{"formula": "triclinic AgCuMo8", "sg": "P-1, No. 2", "xc": "DFT-PBEsol", "E_form [eV/atom]": 0.30}
{"formula": "monoclinic AcK2SbS4", "sg": "P2/m, No. 10", "xc": "DSH", "computed lowest direct bandgap [eV]": 2.769}
{"formula": "orthorhombic ordered TiRh2Si0.5Ge0.5", "sg": "Cmmm, No. 65", "xc": "DFT-PBEsol", "longest Si–neighbour distance in the first coordination sphere [Å]": 2.775}
{"formula": "CdInAlSe3Te", "sg": "P1", "case": "+3.6% uniaxial strain along [100]", "xc": "DFT (r2SCAN)", "total (electronic + ionic) dielectric constant": 9.8}